We ran r²SCAN+U on CsGaVF₆ in P312 and found that its mean Bader basin volume (Cs) is 36.9 Å³, its mean Bader basin volume (Ga) is 6.5 Å³, its mean Bader basin volume (V) is 11.0 Å³ and its mean Bader basin volume (F) is 15.8 Å³.
When Sc₄InN₃ in P6₃/mmc is calculated with DFT (r2SCAN), the mean Bader basin volume (Sc) is 9.8 Å³, the mean Bader basin volume (In) is 30.7 Å³ and the mean Bader basin volume (N) is 14.5 Å³.
We ran r²SCAN+rVV10 on La₆RuIr₂Br₃ in C2/m and found that its mean Bader basin volume (La) is 24.3 Å³, its mean Bader basin volume (Ru) is 30.6 Å³, its mean Bader basin volume (Ir) is 32.9 Å³ and its mean Bader basin volume (Br) is 35.9 Å³.
When dicerium trioxide in P-3m1 is calculated with r²SCAN+U, the mean Bader basin volume (Ce) is 18.1 Å³ and the mean Bader basin volume (O) is 14.4 Å³.
When manganese diselenide in Cmce is calculated with r²SCAN+rVV10, the mean Bader basin volume (Mn) is 10.2 Å³ and the mean Bader basin volume (Se) is 27.0 Å³.
When BaSr₂Zn₂ in C2/m is calculated with DFT (r2SCAN), the mean Bader basin volume (Ba) is 40.6 Å³, the mean Bader basin volume (Sr) is 37.2 Å³ and the mean Bader basin volume (Zn) is 39.3 Å³.
We ran DFT (r2SCAN) on Cu5AgZn6 in Cmmm and found that its mean Bader basin volume (Cu) is 12.9 Å³, its mean Bader basin volume (Ag) is 16.8 Å³ and its mean Bader basin volume (Zn) is 12.5 Å³.
When Ti₅MnRh₄ in P4/mmm is calculated with DFT (r2SCAN), the mean Bader basin volume (Ti) is 9.6 Å³, the mean Bader basin volume (Mn) is 15.9 Å³ and the mean Bader basin volume (Rh) is 20.0 Å³.
When SrNiHfS₃ in P2₁/m is calculated with DFT (r2SCAN), the mean Bader basin volume (Sr) is 18.3 Å³, the mean Bader basin volume (Ni) is 12.2 Å³, the mean Bader basin volume (Hf) is 12.6 Å³ and the mean Bader basin volume (S) is 25.7 Å³.
We ran r²SCAN+rVV10 on LiTl2SrI5 in Cmc21 and found that its mean Bader basin volume (Li) is 4.1 Å³, its mean Bader basin volume (Tl) is 33.1 Å³, its mean Bader basin volume (Sr) is 20.3 Å³ and its mean Bader basin volume (I) is 50.9 Å³.
We ran DFT (r2SCAN) on Mg5Pt in Cmcm and found that its mean Bader basin volume (Mg) is 15.5 Å³ and its mean Bader basin volume (Pt) is 48.8 Å³.
When Li₄VBr₆F in Cm is calculated with r²SCAN+U+rVV10, the mean Bader basin volume (Li) is 3.7 Å³, the mean Bader basin volume (V) is 10.2 Å³, the mean Bader basin volume (Br) is 37.9 Å³ and the mean Bader basin volume (F) is 16.4 Å³.
We ran DFT (r2SCAN) on La₂CdO₂Se₂ in P4₂/nmc and found that its mean Bader basin volume (La) is 19.9 Å³, its mean Bader basin volume (Cd) is 21.6 Å³, its mean Bader basin volume (O) is 13.3 Å³ and its mean Bader basin volume (Se) is 34.0 Å³.
When Mn₅Sn₇ in I4mm is calculated with DFT (r2SCAN), the mean Bader basin volume (Mn) is 14.3 Å³ and the mean Bader basin volume (Sn) is 26.2 Å³.
When CaLa2Co9 in R-3m is calculated with DFT (r2SCAN), the mean Bader basin volume (Ca) is 12.5 Å³, the mean Bader basin volume (La) is 20.1 Å³ and the mean Bader basin volume (Co) is 14.8 Å³.
We ran DFT (r2SCAN) on Y₂IrSn₄ in Amm2 and found that its mean Bader basin volume (Y) is 17.6 Å³, its mean Bader basin volume (Ir) is 26.4 Å³ and its mean Bader basin volume (Sn) is 28.1 Å³.
We ran DFT (r2SCAN) on Cr2IrN in R3m and found that its mean Bader basin volume (Cr) is 8.9 Å³, its mean Bader basin volume (Ir) is 17.7 Å³ and its mean Bader basin volume (N) is 9.1 Å³.
When Sr₄AlSb₄ in P4₂/nmc is calculated with r²SCAN+rVV10, the mean Bader basin volume (Sr) is 21.6 Å³, the mean Bader basin volume (Al) is 9.9 Å³ and the mean Bader basin volume (Sb) is 54.1 Å³.
We ran DFT (r2SCAN) on Sc2Mn3 in Cmce and found that its mean Bader basin volume (Sc) is 13.0 Å³ and its mean Bader basin volume (Mn) is 21.9 Å³.
When TaWCr₂ in Fm-3m is calculated with DFT (r2SCAN), the mean Bader basin volume (Ta) is 14.7 Å³, the mean Bader basin volume (W) is 18.1 Å³ and the mean Bader basin volume (Cr) is 11.8 Å³.
We ran DFT (r2SCAN) on Zr₄NbN₄ in I4/m and found that its mean Bader basin volume (Zr) is 12.6 Å³, its mean Bader basin volume (Nb) is 18.4 Å³ and its mean Bader basin volume (N) is 12.1 Å³.
When La3Cu2Sn3 in Cmcm is calculated with DFT (r2SCAN), the mean Bader basin volume (La) is 25.5 Å³, the mean Bader basin volume (Cu) is 19.1 Å³ and the mean Bader basin volume (Sn) is 31.1 Å³.
We ran DFT (r2SCAN) on Pd₂AgS in P2₁/c and found that its mean Bader basin volume (Pd) is 16.5 Å³, its mean Bader basin volume (Ag) is 17.0 Å³ and its mean Bader basin volume (S) is 15.8 Å³.
We ran DFT (r2SCAN) on VAsTe in Immm and found that its mean Bader basin volume (V) is 10.9 Å³, its mean Bader basin volume (As) is 21.6 Å³ and its mean Bader basin volume (Te) is 27.5 Å³.
When Mg₂FeRuP₂ in Ibam is calculated with DFT (r2SCAN), the mean Bader basin volume (Mg) is 6.0 Å³, the mean Bader basin volume (Fe) is 12.0 Å³, the mean Bader basin volume (Ru) is 17.5 Å³ and the mean Bader basin volume (P) is 23.8 Å³.
We ran r²SCAN+U on MnO(SO4) in P-1 and found that its mean Bader basin volume (Mn) is 7.1 Å³, its mean Bader basin volume (S) is 3.4 Å³ and its mean Bader basin volume (O) is 14.1 Å³.
When cryolite-type trisodium hexafluorochromate is calculated with r²SCAN+U, the mean Bader basin volume (Na) is 8.1 Å³, the mean Bader basin volume (Cr) is 7.4 Å³ and the mean Bader basin volume (F) is 14.9 Å³.
When PbSnF6 in R-3 is calculated with DFT (r2SCAN), the mean Bader basin volume (Pb) is 22.6 Å³, the mean Bader basin volume (Sn) is 9.3 Å³ and the mean Bader basin volume (F) is 17.3 Å³.
When Co₂₁Ge₂B₆ in Fm-3m is calculated with DFT (r2SCAN), the mean Bader basin volume (Co) is 10.0 Å³, the mean Bader basin volume (Ge) is 12.9 Å³ and the mean Bader basin volume (B) is 7.3 Å³.
When As₅Te₇I in Cm is calculated with r²SCAN+rVV10, the mean Bader basin volume (As) is 22.2 Å³, the mean Bader basin volume (Te) is 35.3 Å³ and the mean Bader basin volume (I) is 37.1 Å³.
We ran DFT (r2SCAN) on Sc₇Rh₃ in P6₃mc and found that its mean Bader basin volume (Sc) is 14.9 Å³ and its mean Bader basin volume (Rh) is 34.4 Å³.
When NaLi₂MnH₆ in R3 is calculated with DFT (r2SCAN), the mean Bader basin volume (Na) is 9.2 Å³, the mean Bader basin volume (Li) is 3.5 Å³, the mean Bader basin volume (Mn) is 11.8 Å³ and the mean Bader basin volume (H) is 10.3 Å³.